Calculated properties

Compound & System & Theory & Remark & Segregation energy from the same sort of site in bulk NiAl (negative if bound) (most stable site) [eV] \\
\hline
substitutional Cl on the Al site of the Σ9(221)[1$\bar{1}$0] symmetric tilt grain boundary in CsCl-type NiAl & solute coverage 1.35 atoms/nm² & GGA-PBEsol & not checked against measurements; a lower structure may exist & -1.50 \\